Calculated properties

| Crystal | Symmetry | Theory | Remark | E_f [eV atom⁻¹] | experiment |
|---|---|---|---|---|---|
| SnAuSb | P2_13, cubic | DFT-HSE06 | doubtful: it includes the strain energy of another functional's geometry | -0.09 | - |
| PtCuGaCd | F-43m | DFT-PBEsol | - | -0.20 | - |
| Ti3SeTe5 | P3m1, trigonal | HSE06+D3(BJ) | doubtful: it includes the strain energy of another functional's geometry | -0.88 | - |
| RhAuCu4 | Pmmm | DFT-r2SCAN | - | 0.02 | - |
| NbPbBaNaO6 | F-43m, cubic | MACE-MPA-0 (machine-learned potential) | - | -2.19 | - |
| ZrSi3 | Pm-3m, cubic | DFT-r2SCAN | - | -0.05 | - |
| ZnMg2S2Se | Cmc2_1, orthorhombic | DFT-r2SCAN | - | -1.37 | - |
| GaCoMoC | P-6m2, hexagonal | DFT-HSE06 | - | 0.09 | - |
| AuK2Rb3Sb2 | R-3m, rhombohedral | PET-OMAD-S (machine-learned potential) | - | -0.45 | - |
| BiZnMg3CsAs2 | Pmm2, orthorhombic | PBEsol+D3(BJ) | doubtful: it includes the strain energy of another functional's geometry | -0.40 | - |
| Zn5Mg2S5Se2 | Cm, monoclinic | DFT-PBEsol | - | -0.93 | - |
| Zn3Pt2Sr | C2/m, monoclinic | DFT-r2SCAN | - | -0.64 | - |
| Sn4Cu2Au | C2/m, monoclinic | DFT-PBEsol | - | -0.08 | - |
| Rb2InBr4Cl | I4mm | PET-OMat-S (machine-learned potential) | - | -1.52 | - |
| Ru7W6 | R-3m, rhombohedral | DFT-HSE06 | doubtful: it includes the strain energy of another functional's geometry | 0.20 | - |
| WCrNi6 | Pmm2 | PET-OMat-S (machine-learned potential) | - | -0.06 | - |
| Al2NiPt | I-4m2, tetragonal | DFT-HSE06 | - | -0.90 | - |
| RbTaI6 | R-3m | DFT-HSE06 | - | -0.89 | - |
| Y2SbO2 | I4/mmm, tetragonal | SevenNet-l3i5 (machine-learned potential) | - | -2.69 | - |
| Ga4CdSb4Se | R3m, rhombohedral | DFT-HSE06 | - | -0.34 | - |
| zinc pyrosulfate | P-1, triclinic | AM05 | doubtful: it includes the strain energy of another functional's geometry | -1.24 | - |
| MnScGe | P-62m, hexagonal | DFT-r2SCAN | - | -0.69 | - |
| HgRbBr3 | Pm-3m, cubic | DFT-PBEsol | - | -1.09 | - |
| Pt8SbP2 | C2/m, monoclinic | DFT-r2SCAN | - | -0.29 | - |
| TiNi3 | Fm-3m | RPA@PBEsol | doubtful: it includes the strain energy of another functional's geometry | -0.25 | TiNi3 (P63/mmc): formation enthalpy = -140.3 kJ/mol, or -0.3635 eV/atom |
| Sc6Ag2Ga3Sn | I4mm | DFT-PBEsol | - | -0.53 | - |
| SnSi5 | P3m1, trigonal | PET-OMat-S (machine-learned potential) | - | 0.12 | - |
| Sn4PbO9 | C2, monoclinic | DFT-HSE06 | - | -1.44 | - |
| Ga4CdS7 | C2/c, monoclinic | MACE-MPA-0 (machine-learned potential) | - | -0.64 | - |
| InIr2Ca2 | Immm, orthorhombic | DFT (LDA) | doubtful: it includes the strain energy of another functional's geometry | -0.45 | - |
| Cd2SnPb2Te5 | R3m, rhombohedral | DFT-r2SCAN | - | -0.41 | - |
| SnPb3S4 | Cmmm, orthorhombic | DFT-r2SCAN | - | -0.60 | - |